We ran r2SCAN+rVV10 on InMg₂AgSe₄ (#8) and found that its formation energy of the most stable exchange antisite pair is 0.09 eV.

When Cd₂Ti₄N (#227) is calculated with r2SCAN+rVV10, the shear modulus is 59 GPa and the E is 157 GPa.

When Bi₂Ca₂Sr₂O (#139) is calculated with HSE06 hybrid DFT, the calculated VBM–CBM gap is 1.32 eV.

When interstitial Cl in Hf6C5 (C2/m) is calculated with r2SCAN meta-GGA, the single-atom chlorine binding energy in the host is 1.04 eV, the relaxation volume of one Cl interstitial is 10.4 Å3 and the change in total magnetic moment of the cell on adding one Cl atom is 0.00 μ_B.

We ran r2SCAN+rVV10, averaged at 300 K on Rb₂MoO₈ (#14) and found that its ⟨m_h*⟩ is 21.48 m_e.

We ran HSE06 hybrid DFT on LaSbS₃ (#14) and found that its calculated minimum vertical gap between the valence and conduction bands is 2.51 eV.

We ran r2SCAN meta-GGA on Lu₃B₅O₁₂ (#53) and found that its bulk elastic modulus is 211 GPa.

When L12 AlNi₃ is calculated with r2SCAN meta-GGA, the root mean square Fermi velocity is 4.17 10⁵ m/s, the Drude plasma frequency for E ∥ a is 4.49 eV, the plasma frequency along the b axis is 4.49 eV and the ħω_p,c is 4.49 eV.